When cyclo[CH2CHCHCHCHCHCHCH] adsorbed on Rh(100) is calculated with rev-vdW-DF2, the closest C(ads)–Rh(surf) contact is 2.11 Å and the length of the longest C-C bond within the adsorbed species is 1.52 Å.